{"formula": "first transition state in the aqueous cleavage of the Si-Si bond of Si(OH)3-SiH2PH2 (a cluster model of phosphorus-doped silicon) by F⁻", "case": "3 further explicit waters, etchant at 1 mol/L, associative path; at this point: Si-F forms", "xc": "ωB97M-V/SMD//B3LYP-D4", "Si-Si Wiberg bond order (bond to the leaving group)": 0.86, "intrinsic atomic orbital charge on the central Si [e]": 1.55, "intrinsic atomic orbital charge on the leaving Si [e]": 0.27, "Si-F Wiberg bond order (forming bond)": 0.21}
{"formula": "second transition state in the aqueous oxidation of the Si-Si bond of Si(OH)2-Si on an edge of a ten-atom cage cut from silicon and capped with H, as on a (100) face (a cluster model of silicon) by H2O2 with NH3", "case": "3 further explicit waters, etchant at 1 mol/L, its parts already together, multistep oxidation; at this point: Si-O forms, Si-Si breaks, O-O breaks and H transfer", "xc": "ωB97M-V/SMD//B3LYP-D4", "Si-Si Wiberg bond order (bond to the leaving group)": 0.63, "intrinsic atomic orbital charge on the central Si [e]": 1.27, "intrinsic atomic orbital charge on the leaving Si [e]": -0.05}
{"formula": "second transition state in the aqueous cleavage of the Si-Si bond of SiF3-SiH(SiH3)2 (a cluster model of silicon) by F⁻", "case": "3 further explicit waters, etchant at 1 mol/L, associative path; at this point: Si-O forms", "xc": "ωB97M-V/SMD//B3LYP-D4", "Si-Si Wiberg bond order (bond to the leaving group)": 0.85, "intrinsic atomic orbital charge on the central Si [e]": 1.71, "intrinsic atomic orbital charge on the leaving Si [e]": -0.08, "Si-O Wiberg bond order (forming bond)": 0.11}
{"formula": "first transition state in the aqueous cleavage of the Si-Si bond of Si(OH)F-Si on an edge of a ten-atom cage cut from silicon and capped with H, as on a (100) face (a cluster model of silicon) by OH⁻ with N(CH3)4⁺", "case": "3 further explicit waters, etchant at 1 mol/L, its parts already together, associative path; at this point: Si-O forms and 2 H transfers", "xc": "ωB97M-V/SMD//B3LYP-D4", "Si-Si Wiberg bond order (bond to the leaving group)": 0.90, "intrinsic atomic orbital charge on the central Si [e]": 1.18, "intrinsic atomic orbital charge on the leaving Si [e]": -0.01, "Si-O Wiberg bond order (forming bond)": 0.13}
{"formula": "second intermediate in the aqueous oxidation of the Si-Si bond of Si(AsH2)(SiH3)(OH)-SiH3 (a cluster model of silicon with arsenic) by H2O2", "case": "3 further explicit waters, etchant at 1 mol/L, multistep oxidation; at this point: adduct", "xc": "ωB97M-V/SMD//B3LYP-D4", "Si-Si Wiberg bond order (bond to the leaving group)": 0.93, "intrinsic atomic orbital charge on the central Si [e]": 0.74, "intrinsic atomic orbital charge on the leaving Si [e]": 0.33}
{"formula": "first transition state in the aqueous oxidation of the Si-Si bond of SiF-Si at a corner of a ten-atom cage cut from silicon and capped with H, as on a (111) face (a cluster model of silicon) by H2O2 with HF", "case": "3 further explicit waters, etchant at 1 mol/L, its parts already together, multistep oxidation; at this point: Si-O forms and H transfer", "xc": "ωB97M-V/SMD//B3LYP-D4", "Si-Si Wiberg bond order (bond to the leaving group)": 0.94, "intrinsic atomic orbital charge on the central Si [e]": 0.72, "intrinsic atomic orbital charge on the leaving Si [e]": 0.18, "Si-O Wiberg bond order (forming bond)": 0.29}
{"formula": "transition state in the aqueous cleavage of the Si-Si bond of SiH(SiH3)2-SiH3 (a cluster model of silicon) by HF", "case": "6 further explicit waters, etchant at 1 mol/L, direct path with no adduct; at this point: Si-F forms, Si-Si breaks and H transfer", "xc": "ωB97M-V/SMD//B3LYP-D4", "Si-Si Wiberg bond order (bond to the leaving group)": 0.09, "intrinsic atomic orbital charge on the central Si [e]": 0.66, "intrinsic atomic orbital charge on the leaving Si [e]": -0.15, "Si-F Wiberg bond order (forming bond)": 0.55}
{"formula": "the first intermediate in the aqueous oxidation of the Si-Si bond of Si(OH)3-SiH2BH3⁻ (a cluster model of boron-doped silicon) by peracetic acid", "case": "3 further explicit waters, etchant at 1 mol/L, multistep oxidation; at this point: adduct", "xc": "ωB97M-V/SMD//B3LYP-D4", "Si-Si Wiberg bond order (bond to the leaving group)": 0.84, "intrinsic atomic orbital charge on the central Si [e]": 1.46, "intrinsic atomic orbital charge on the leaving Si [e]": 0.27}
{"formula": "the second intermediate in the aqueous cleavage of the Si-Si bond of SiF3-SiH2F (a cluster model of silicon) by HF2⁻", "case": "3 further explicit waters, etchant at 1 mol/L, associative path; at this point: adduct", "xc": "ωB97M-V/SMD//B3LYP-D4", "Si-Si Wiberg bond order (bond to the leaving group)": 0.86, "intrinsic atomic orbital charge on the central Si [e]": 1.68, "intrinsic atomic orbital charge on the leaving Si [e]": 0.77}
{"formula": "the first transition state in the aqueous cleavage of the Si-Si bond of Si(OH)-Si at a corner of a ten-atom cage cut from silicon and capped with H, as on a (111) face (a cluster model of silicon) by NH2O⁻", "case": "3 further explicit waters, etchant at 1 mol/L, associative path; at this point: Si-O forms and H transfer", "xc": "ωB97M-V/SMD//B3LYP-D4", "Si-Si Wiberg bond order (bond to the leaving group)": 0.74, "intrinsic atomic orbital charge on the central Si [e]": 0.75, "intrinsic atomic orbital charge on the leaving Si [e]": 0.03, "Si-O Wiberg bond order (forming bond)": 0.32}
{"formula": "intermediate on the aqueous ClO⁻ oxidation pathway for the Si-Si bond of the SiH(OH)2-SiH3 silicon cluster", "case": "3 further explicit waters, etchant at 1 mol/L, multistep oxidation; at this point: adduct", "xc": "ωB97M-V/SMD//B3LYP-D4", "Si-Si Wiberg bond order (bond to the leaving group)": 0.84, "intrinsic atomic orbital charge on the central Si [e]": 1.24, "intrinsic atomic orbital charge on the leaving Si [e]": 0.28}
{"formula": "second transition state in the aqueous cleavage of the Si-Si bond of SiH(SiH3)F-SiH3 (a cluster model of silicon) by OH⁻ with N(CH3)4⁺", "case": "3 further explicit waters, etchant at 1 mol/L, its parts already together, associative path; at this point: Si-Si breaks and H transfer", "xc": "ωB97M-V/SMD//B3LYP-D4", "Si-Si Wiberg bond order (bond to the leaving group)": 0.07, "intrinsic atomic orbital charge on the central Si [e]": 1.27, "intrinsic atomic orbital charge on the leaving Si [e]": -0.28}